Within DFT-r2SCAN, trigonal HfFe₂Co₃ (P-3m1) is found to have a largest atomic moment of 3.15 μB, a magnetisation of 1.58 T, a size of the spin polarisation at Fermi level of 17 % and a lead of parallel spins over the best other order of 72 meV per magnetic atom. tetragonal CoCu₃Al₄ (P4/mmm) was studied in DFT-r2SCAN, where its largest atomic moment equals 0.88 μB, its magnetisation equals 0.00 T, its size of the spin polarisation at Fermi level equals 0.00 % and its lead of parallel spins over the best other order equals -6 meV per magnetic atom. tetragonal Fe₂Co (P4/mmm) was studied in DFT-r2SCAN, where its largest atomic moment equals 3.04 μB, its magnetisation equals 2.49 T, its size of the spin polarisation at Fermi level equals 30 % and its lead of parallel spins over the best other order equals 253 meV per magnetic atom. In the lab, Fe2Co (phase not stated) shows a saturation magnetisation of 2.43 T (298 K, saturation induction, approximate composition). Within r²SCAN+rVV10, KMoN2 (C2/c) is found to have a largest atomic moment of 0.23 μB, a magnetisation of 0.00 T and a lead of parallel spins over the best other order of -20 meV per magnetic atom.